Crystal & Symmetry & Case & Method & Remark & Result \\
\hline
gaseous Te(SH)2⁺ & - & doublet, cation of: bis(sulfanyl)tellurium & ωB97X-D3(BJ) & - & zero-point energy 0.524 eV; lowest harmonic wavenumber 130 cm-1; highest harmonic wavenumber 2719 cm-1 \\
V_O–F complex near the Si(001)/HfO2 interface & - & 0.3 Å into the amorphous HfO2 from interface 1, the upper (001) face of Si against HfO2 & hybrid DFT (HSE06) & one site in one model; this method missed its lab check & isotropic Si-29 hyperfine coupling of the atom with the most spin (charge state 0) -210.5 MHz \\
CO-on-Se defect in unsupported monolayer InSe & - & - & dielectric-dependent range-separated hybrid r2SCAN & a charge is only barely stable & most stable charge with Fermi level in mid gap 0.00 e; highest stable charge 2 e; lowest stable charge -2 e \\
gaseous TaCl4(OSiMe3) & - & name: tetrachloro(trimethylsiloxo)tantalum & ωB97M-V//ωB97X-D3(BJ) & not checked against measurements & vertical ionization energy 10.68 eV; adiabatic ionization energy (the cation is in loosely held pieces) 9.30 eV; vertical electron affinity 1.93 eV; adiabatic electron affinity 2.27 eV; anion vertical detachment energy 2.66 eV \\
an adlayer of CH on Mo/N-terminated β-Mo2N(001) & - & 1.08 nm² cell & RPBE//rev-vdW-DF2 & not checked against measurements; the surface itself rearranges; lies above a mixture of thinner and denser layers in rev-vdW-DF2 & mean formation energy per adsorbate (9.3 per nm², against CH4(g) and H2(g)) 1.82 eV \\
GaMe3 adsorbed on bare rutile SnO2(110) & - & coverage 0.78 per nm², reacted: split into GaC2H6 (on O) and CH3 (on O), 1 Ga-C bond opened & RPBE-D3//r2SCAN+rVV10 & not checked against measurements; electrons probably enter the slab's conduction band, so it's sensitive to the cell and method; depends on the slab's thickness; other products may be lower & reactive adsorption energy from the gas (negative if exothermic) -3.02 eV \\
gaseous BF⁺ & - & doublet, cation of: boron monofluoride & ωB97X-D3(BJ) & - & Hirshfeld charge on the B atom 0.92 e; Hirshfeld charge on the F atom 0.08 e; Hirshfeld spin population on the B atom 0.97; Hirshfeld spin population on the F atom 0.03 \\
the reaction CF3* → CF2* + F* on Ru(0001) & - & - & harmonic transition-state theory on r2SCAN+rVV10//rev-vdW-DF2 & the same calculation in rev-vdW-DF2 missed its lab check on barriers & log10 of the forward rate constant in s⁻¹ (200 °C) 11.6; log10 of the forward rate constant in s⁻¹ (300 °C) 11.8; log10 of the forward rate constant in s⁻¹ (400 °C) 12.0; log10 of the backward rate constant in s⁻¹ (300 °C, per site at unit coverages) 6.2 \\
zinc-blende SiGe & F-43m & S on Si's site, an ordered alloy, charge +2, atom: S with 4 Ge at 2.50 to 2.52 Å, part of the defect & r2SCAN ΔSCF & such values missed their lab check, which had only other elements; one k-point can split like atoms by about 0.3 eV & initial-state part of the S 2p shift (relative to S on Si's site at charge 0) 1.27 eV \\
a shorted capacitor of tetragonal (P4mm) PbTiO3 (001) between Ag(001) electrodes & - & 17 cation planes thick, ending in PbO, fcc Ag strained to fit the film, abrupt single-domain model & TASK on r2SCAN+rVV10 geometries & the same calculation in r2SCAN+rVV10 missed its lab check; the electrode is strained by up to 5.0%; sensitive to the k-mesh; a band edge is near the Fermi level in r2SCAN+rVV10, so carriers may spill into the film; includes any change in the interface's bonding & change in the electron barrier on polarization switching (pointing away from the electrode minus toward it) 1.71 eV \\
gas-phase reaction SiMe3(OEt) → SiMe2(OEt) + Me & - & - & a collision-limit estimate on CCSD(T)//PBE0-D3(BJ) & not checked against measurements & log10 of an upper bound on the high-pressure rate constant in s⁻¹ (200 °C) -23.9; log10 of an upper bound on the high-pressure rate constant in s⁻¹ (300 °C) -16.5; log10 of an upper bound on the high-pressure rate constant in s⁻¹ (400 °C) -11.2 \\
aqueous cleavage of the Si-Si bond of SiH2(OH)-SiH2PH2 (a cluster model of phosphorus-doped silicon) by OH⁻ & - & 3 further explicit waters, etchant at 1 mol/L, associative path & r2SCAN-D4/SMD//B3LYP-D4 & this method missed its lab check & Gibbs energy of the reactant complex relative to the separated reactants (25 °C) -18.5 kJ/mol; Gibbs energy of the first transition state relative to the separated reactants (Si-O forms and 2 H transfers, 25 °C) 35.0 kJ/mol; Gibbs energy of the first intermediate relative to the separated reactants (adduct, 25 °C) 17.8 kJ/mol; Gibbs energy of the second intermediate relative to the separated reactants (with the bond broken and a new group on the center, 25 °C) -12.8 kJ/mol; Gibbs energy of the third transition state relative to the separated reactants (H transfer, 25 °C) -14.5 kJ/mol; Gibbs energy of the product complex relative to the separated reactants (25 °C) -100.5 kJ/mol \\
Σ75 (7-51)[11-2] symmetric tilt grain boundary in diamond-cubic Si & - & - & DFT (PBEsol) & from thin grains and few k-points, so it can be tenths of an eV off & highest occupied level relative to the bulk valence band maximum -0.07 eV; lowest empty level relative to the bulk conduction band minimum 0.17 eV \\
gaseous SiH3(hmds) & - & name: (bis(trimethylsilyl)amino)silane & ωB97M-V//ωB97X-D3(BJ) & not checked against measurements & vertical ionization energy 8.86 eV; adiabatic ionization energy 8.32 eV \\
homogeneous gas reaction HfCl4 + SiH3 → HfCl3 + SiH3Cl (abstraction route) & - & - & ωB97M-V//ωB97X-D3(BJ) & - & Eckart tunneling factor at the highest transition state (100 °C) 1; Eckart tunneling factor at the highest transition state (200 °C) 1; Eckart tunneling factor at the highest transition state (300 °C) 1; Eckart tunneling factor at the highest transition state (400 °C) 1 \\
one F atom replacing one O atom in a-InGaZnO4 at a reduced density of 5.53 g/cm³ & - & mean over sites & DD-PBE0 & a learned potential made the glass; not checked against measurements & reaction energy of filling the O vacancy (negative if favourable) (from ½F2, charge 0 when empty and +1 when filled, Fermi level at the conduction band minimum) -3.93 eV; reaction energy of filling the O vacancy (negative if favourable) (from ½F2, charge +2 when empty and +1 when filled, Fermi level at the conduction band minimum) -5.13 eV \\
the gas-phase dissociative ionization e⁻ + Ti(OiPr)4 → Ti(OiPr)3⁺ + OiPr + 2 e⁻ & - & - & r2SCAN-D4//ωB97X-D3(BJ) & not checked against measurements & thermochemical threshold energy at 0 K 10.26 eV \\
bilayer-stepped 4H-SiC(0001), otherwise H-saturated & - & reaction PH3(g) → PH2* + H* (dissociative adsorption; PH2 goes to the Si atom and H to the C atom) at an atom of a step's edge and the lower terrace's nearest (bare C and bare Si), 2.62 nm² cell & r2SCAN+rVV10 & - & P-Si distance at the transition state (a bond that the reaction forms) 2.38 Å; H-C distance at the transition state (a bond that the reaction forms) 2.40 Å; P-H distance at the transition state (a bond that the reaction breaks) 1.41 Å; lower bound on the transition state's imaginary frequency 362 cm-1 \\
a free-standing (-201) film of 6 cation layers cut from β (C2/m) Ga2O3 & - & indexed on a 12.2 × 3.0 × 5.8 Å cell, 2×1 cell, with 4 H2O taken up on each face per 45 Å² cell & r2SCAN+rVV10 & not checked against measurements & mean bond length in cation layer 1 (counted from the surface, mean of both faces) 1.927 Å; mean bond length in cation layer 2 (counted from the surface, mean of both faces) 1.925 Å; mean bond length in cation layer 3 (counted from the surface, mean of both faces) 1.931 Å \\
bare Ru(0001) versus amorphous SiO2 with 4.1 OH per nm² & - & initial uptake of dicarbonyl(cyclopentadienyl)(ethyl)ruthenium after the inhibitor acetylacetone (enol) (100 Pa; a layer with a one-molecule gap in each cell wherever it stays), precursor at 10 Pa & transition-state theory on rev-vdW-DF2//r2SCAN+rVV10 (no better than guessing on published processes) & this method missed its lab check on sticking probabilities; first steps on ideal surfaces, not a film's selectivity; one patch of a glass that a learned potential made; the slab has a lower form; this approach missed its lab check on selectivity; uptake on Ru(0001) may be too high; uptake on SiO2 is rough & log10 of the uptake rate on Ru(0001) over that on SiO2 (150 °C) 4.8; log10 of the uptake rate on Ru(0001) over that on SiO2 (250 °C) 3.6; log10 of the uptake rate on Ru(0001) over that on SiO2 (350 °C) 2.7 \\
monoclinic hafnium dioxide & P2_1/c & substitutional Cr impurity at the Hf site (CrHf), in its lowest form at each charge & DFT (r2SCAN) & the supercell may bias an open shell's anisotropy; not checked against measurements & lowest principal value of the elastic dipole (positive if it expands the crystal) (charge 0) -13.7 eV; middle principal value of the elastic dipole (positive if it expands the crystal) (charge 0) -5.3 eV; highest principal value of the elastic dipole (positive if it expands the crystal) (charge 0) 0.3 eV \\
first intermediate in the aqueous cleavage of the Si-Si bond of SiH2(SiH3)-SiH3 (a cluster model of silicon) by NH2O⁻ & - & 3 further explicit waters, etchant at 1 mol/L, associative path; at this point: adduct & B3LYP-D4/C-PCM & - & Si-Si distance (bond to the leaving group) 2.350 Å; Si-O distance (new bond) 1.941 Å; angle between the new bond and the bond to the leaving group 94 degrees \\
gas-phase dissociative ionization e⁻ + AlMe(SiH3) → Al(SiH3) + CH3⁺ + 2 e⁻ & - & - & CCSD(T)//ωB97X-D3(BJ) & not checked against measurements & thermochemical threshold energy at 0 K 11.82 eV \\
atomic O adsorbed on Al-terminated RuAl(100) precovered with 14.0 O per nm² & - & 1.07 nm² cell & rev-vdW-DF2 & this method missed its lab check on clean surfaces; the surface itself rearranges; the layer rearranges into a lower form than its reference; may include a further rebuilding of the surface & formation energy (against H2O(g) and H2(g)) -1.58 eV; change in adsorption energy from the clean surface (positive if weaker) -0.48 eV \\